compound, space group, system, theory, result
ordered Ba0.8Sr0.2Te, "R-3m, No. 166", +2.4% uniaxial strain along [0001], SevenNet-0 (machine-learned potential), lowest optical phonon at the zone centre (negative if imaginary) 26.73 cm⁻¹
MoNbNiTa, "F-43m, No. 216", -, MACE-MPA-0 (machine-learned potential), formation energy -0.1 eV/atom
Mo2NiPt3, "P-6m2, No. 187", -, HSE, calculated band gap 0.0 eV
D022 tantalum trialuminide, "I4/mmm, No. 139", "-1.5% biaxial strain in the (100) plane, other dimensions held", GGA-PBEsol, "density of states within about 0.2 eV of the Fermi level 0.161 states/eV per atom; mean Fermi velocity 3.305 10⁵ m/s; energy relative to the unstrained cell 7.678 meV/atom; mean in-plane stress, positive in tension -5.407 GPa"
GaPSc2, "Cmcm, No. 63", +0.5% biaxial strain in the (001) plane, r²SCAN, volume 20 Å³/atom
Ca2CdO3, "P-3m1, No. 164", -, GGA-PBEsol, formation energy -2.4 eV/atom
Co2HfSi2, "I4/mmm, No. 139", -, r²SCAN, "resistivity times mean free path, ρλ (along c) 8.517 10⁻¹⁶ Ω m²"
SrSbS2Cl, C2/m, -, r²SCAN, mean distance from the Sb site to its 5 nearest neighbours 2.762 Å